First-principles data

Calculations on Mg4IrPtAl2 (space group P-6m2) (+2% (0001) biaxial strain, out-of-plane dimension fixed) with DFT-PBEsol (remark: doubtful) yield a ΔE vs. the undeformed cell of 11.71 meV atom⁻¹.

With rev-vdW-DF2, we obtain for HfTiVSe6 (space group P3m1) a net magnetic moment μ of 0.12 μ_B/atom.

Calculations on UCu2Ge2 (space group I4/mmm) with DFT-HSE06 (remark: doubtful: it includes the strain energy of another functional's geometry) yield a heat of formation of -0.47 eV/atom.

Calculations on Ru3Co3Ni (space group I4mm) (-4.5% biaxial strain in the (001) plane, other dimensions held) with DFT-r2SCAN (remark: doubtful) yield a net magnetic moment μ of 0.94 μ_B/atom.

Calculations on C18H4F4N4Se4 (space group P-1) (using the C18H4F4N4S4 cell parameters) with HSE06+D3 yield a theoretical E_gap of 1.99 eV.

Calculations on In3P2Sb (space group I4/mmm) (P = 2 GPa) with DFT-r2SCAN yield an electronic density of states near the Fermi level (within about 0.2 eV) of 0.473 states/eV per atom.

Calculations on Ti2ZrSe2Te4 (space group P3m1) with rVV10 yield a heat of formation of -0.69 eV/atom.

Calculations on CdSnSb2 (space group Amm2) with PET-OMat-S (machine-learned potential) yield a maximum phonon frequency at Γ (simulation cell) of 170.2 cm^-1 and an energy per atom referenced to the I-42d atomic arrangement of 33.62 meV atom⁻¹.

Calculations on H3PO4 (orthophosphoric acid) (space group Cm) (P = 1 GPa) with DFT (LDA) yield a theoretical E_gap of 5.69 eV.

With CHGNet 0.3.0 (machine-learned potential), we obtain for tetragonal SrCuO2 a volume per atom of 13.6 A^3/atom.

With DFT-PBEsol, we obtain for BaSrTiRuO6 (space group F-43m) ([111] axis strained by +4.5%, remaining dimensions unchanged) a theoretical E_gap of 0.00 eV.

Calculations on Y4Hf3 (space group I4/mmm) (+3% (001) biaxial strain, out-of-plane dimension fixed) with DFT-HSE06 yield a ΔE vs. the undeformed cell of 20.08 meV atom⁻¹ and a ⟨σ_∥⟩ (tension positive) of 3.439 GPa.

With DFT-HSE06, we obtain for Li2InScSSe3 (space group P1) (using the Li2InAlSSe3 cell parameters) an average nearest-neighbor distance ⟨d_NN⟩ of 2.432 Å and a mean Sc-site bond distance (CN = 4) of 2.512 Å.

With DFT-r2SCAN, we obtain for Ca2LuCo7P3 (space group I-4m2) (remark: doubtful: the cell isn't fully relaxed) a volume per atom of 14.6 A^3/atom.

Calculations on BeCd3S4 (space group I-42m) (+1% [110] uniaxial strain) with DFT-r2SCAN yield an electron band mass of 0.20 m_0.

With DFT-PBEsol, we obtain for CoPd5 (space group R32) a net magnetic moment μ of 0.65 μ_B/atom.

Calculations on C3H8ClNO4 (space group P21/c) (at 4 GPa) with HSE06+D3 yield a largest N–ligand distance in the first coordination shell of 1.026 Å and a relative volume change of -14.40 %.

With mBEEF, we obtain for HfSSe (space group C2/m) (P = 6 GPa) a direction-averaged hole mass m_h (harmonic mean) of 0.389 m_0.

With SCAN, we obtain for CaTlInPbI6 (space group R3) an electron band mass of 0.82 m_0.

Calculations on COTe (space group R3m) (P = 2 GPa) with rVV10 yield a volume per atom of 22.5 A^3/atom.

Calculations on CaCu2O3 (space group Pmmn) (+0.5% biaxial strain in the (001) plane) with MACE-MPA-0 (machine-learned potential) yield a ΔE vs. the undeformed cell of 0.342 meV atom⁻¹ and a ⟨σ_∥⟩ (tension positive) of 0.855 GPa.

Calculations on ScIn3S6 (space group R-3) (-0.5% equibiaxial strain in (10-10)) with DFT-HSE06 yield a theoretical E_gap of 2.16 eV.

With DFT-PBEsol, we obtain for ordered Zr6Al0.5Ga0.5O (space group R-3) (+0.5% equibiaxial strain in (0001)) an electronic density of states near the Fermi level (within about 0.4 eV) of 0.914 states/eV per atom, a ΔE vs. the undeformed cell of 0.490 meV atom⁻¹ and a ⟨σ_∥⟩ (tension positive) of 0.959 GPa.

With DFT (LDA), we obtain for Ca3MgS4 (space group Cmmm) (remark: doubtful: it includes the strain energy of another functional's geometry) a heat of formation of -2.29 eV/atom.

Calculations on NbMoO5 (space group P4/n) (using the VMoO5 cell parameters) with DFT-r2SCAN yield an electronic density of states near the Fermi level (within about 0.4 eV) of 0.356 states/eV per atom.

With DFT-PBEsol, we obtain for VNiSi (space group Pnma) a volume per atom of 11.9 A^3/atom.

With TM, we obtain for MgCu2GeTe4 (space group Pmm2) an electronic density of states near the Fermi level (within about 0.4 eV) of 0.232 states/eV per atom.

With DFT-r2SCAN, we obtain for CSi3 (space group Pmmn) a volume per atom of 14.8 A^3/atom.

Calculations on ordered In0.4Al0.6As0.2Sb0.8 (space group R3m) with r2SCAN-L yield a volume per atom of 30.3 A^3/atom.

Calculations on MnNiSb2 (space group P-3m1) with r2SCAN+SOC (remark: not the ground state) yield a net magnetic moment μ of 1.03 μ_B/atom.

With DFT-PBEsol, we obtain for Ta2Co2Al (space group P4/mbm) (+3% equibiaxial strain in (001)) a volume per atom of 14.4 A^3/atom.

With SevenNet-l3i5+D3(BJ) (machine-learned potential), we obtain for C6H3F3 (space group C2/c) (P = 6 GPa) (remark: doubtful: it relaxed to a cell whose proportions differ from the given one's by over 8%; without LO-TO splitting) a maximum zone-center phonon frequency (no LO-TO splitting) of 3316 cm^-1.